BiCsSe2 in R-3m was studied in r2SCAN shifted to the HSE06 gap + spin-orbit coupling, where its refractive index at long wavelengths equals 3.09, its electronic permittivity equals 9.55, its refractive index at 589 nm equals 3.71, its birefringence at long wavelengths equals 0.344, its birefringence at 589 nm equals 0.561 and its onset of direct absorption at 1 per μm equals 1.57 eV. Within r2SCAN+rVV10 shifted to the HSE06 gap, C6H12O2N2 in P-1 is found to have a refractive index at long wavelengths of 1.63, an electronic permittivity of 2.66, a refractive index at 589 nm of 1.65, a birefringence at long wavelengths of 0.196, a birefringence at 589 nm of 0.208 and a Abbe number of 58. FrLa(CO3)2 in C2/c was studied in r2SCAN shifted to the HSE06 gap, where its refractive index at long wavelengths equals 1.68, its electronic permittivity equals 2.82, its refractive index at 589 nm equals 1.70, its birefringence at long wavelengths equals 0.093, its birefringence at 589 nm equals 0.097 and its Abbe number equals 55. InCs3As2 in Ibam was studied in r2SCAN+rVV10 shifted to the HSE06 gap, where its refractive index at long wavelengths equals 2.65, its electronic permittivity equals 7.03, its refractive index at 589 nm equals 3.16, its birefringence at long wavelengths equals 0.175, its birefringence at 589 nm equals 0.388 and its onset of direct absorption at 1 per μm equals 1.44 eV.